Calculated properties

Within LDA, WTeO3Se3 (Cmm2, orthorhombic) (at 2 gigapascals) is found to have a calculated VBM–CBM gap of 0.00 eV. Within r²SCAN+rVV10, titanium chromium nitride (TiCrN2) (P3m1, trigonal) is found to have a calculated VBM–CBM gap of 0.00 eV.